Simulation summary

Ru4CoPtAl6 (space group P4/mmm, #123) by PET-OMat-S (machine-learned potential) → Voigt–Reuss–Hill shear modulus 95.09 GPa, Hill-averaged Young's modulus 244.0 GPa, elastic stiffness c11 277.4 GPa, elastic stiffness c12 144.6 GPa, elastic stiffness c13 133.3 GPa, elastic stiffness c33 311.9 GPa